DFT results

We ran PBE+U on LiPdCoF6 (space group P42nm) and found that its lattice parameter along the a axis is 4.705 angstrom and its c-axis lattice parameter is 9.680 angstrom.
We ran CHGNet 0.3.0 (machine-learned potential) on B2 MgAu (space group Pm-3m) (remark: without LO-TO splitting) and found that its highest phonon wavenumber at q = 0 (without LO–TO splitting) is 156 cm⁻¹.
We ran MACE-MPA-0+D3(BJ) (machine-learned potential) on BaPbHfZrO6 (space group Pmmm) (+1% uniaxial strain along [010]) and found that its energy relative to the unstrained structure is 0.963 meV atom⁻¹ and its σ (uniaxial, tension positive) is 2.095 GPa.
When 1T-PdTe<sub>2</sub> (+3.6% biaxial strain in (0001), no Poisson relaxation) is calculated with DFT-PBE, the lowest ω<sub>opt</sub>(Γ) (< 0 if imaginary) is 70.75 cm⁻¹.
When tetragonal S2 Se1 Zn3 (space group I-4m2) (-1.5% biaxial strain in (001), no Poisson relaxation) is calculated with DFT-PBEsol (remark: without LO-TO splitting), the highest phonon wavenumber at q = 0 (without LO–TO splitting) is 335 cm⁻¹.
We ran BLYP on tetragonal ordered Sn<sub>0.5</sub>Ge<sub>0.25</sub>Si<sub>0.25</sub> (space group P-4m2) and found that its enthalpy of formation is 0.10 eV per atom.
We ran DFT (LDA) on orthorhombic C1 Ge3 Si2 Sn2 (space group Amm2) and found that its cell volume per atom is 20.5 Å^3/atom.
We ran MACE-MPA-0 (machine-learned potential) on tetragonal Cu1 In2 (space group I4/mcm) (20 GPa) and found that its enthalpy relative to the Fm-3m phase is -157.2 meV atom⁻¹.